Calculated properties

Calculations on a substitutional chromium impurity at the gallium site in monoclinic InGaZnO4 (#10) (Ga and Zn ordered in rows, charge 0, spin 3/2, about Cs symmetry, nucleus: Zn with 4 O at 1.98 to 2.01 Å, 3.35 Å from the atom with the most spin, mean of 2 alike) with r2SCAN on HSE06 geometries (remark: the isotropic part lacks core polarization) yield an isotropic ⁶⁷Zn hyperfine coupling a of 3.92 MHz and an axial ⁶⁷Zn hyperfine coupling b (A∥ = a + 2b) of 0.21 MHz.

Calculations on a substitutional lithium impurity at the zinc site complexed with a missing zinc atom in wurtzite ZnO (charge -2, spin 1/2, about C1 symmetry, nucleus: Zn with 4 O at 1.93 to 1.98 Å, 1.97 Å from the atom with the most spin) with r2SCAN on HSE06 geometries (remark: the isotropic part lacks core polarization) yield an isotropic ⁶⁷Zn hyperfine coupling a of -22.7 MHz and an axial ⁶⁷Zn hyperfine coupling b (A∥ = a + 2b) of 3.10 MHz.